DFT results

- amorphous SiO₂ slab bearing 4.1 OH per square nanometer of surface, those unreacted O-H bonds that were held in place (2 per cell) around the step O-H* + SiH3(NiPr2) → O-SiH3* + HNiPr2, supercell cross-section 1.5 nm²: finite-field PBEsol (remark: not checked against measurements; one small patch, and a learned potential made the glass; the product may have lower forms; each bond is taken as a local mode) summed infrared intensity of their stretches (after the step, field normal to the surface) 14 km/mol
- hydroxylated m-HfO₂(1̄11) with 2.3 terminal and 2.3 bridging OH groups per nm², those unreacted O-H bonds that were held in place (4 per cell) around the step OH* + CF3COOH → O2CCF3* + H2O, supercell cross-section 1.3 nm²: finite-field PBEsol (remark: not checked against measurements; each bond is taken as a local mode) summed infrared intensity of their stretches (before the step, field normal to the surface) 104 km/mol
- Si(110) surface with all other sites capped by H, those unreacted Si-H bonds that were held in place (6 per cell) around the step GaCl3(g) → GaCl2* + Cl* (at two bonded surface atoms (bare Si and bare Si)), supercell cross-section 1.3 nm²: finite-field PBEsol (remark: not checked against measurements; the product may have lower forms; each bond is taken as a local mode) summed infrared intensity of their stretches (after the step, field normal to the surface) 16 km/mol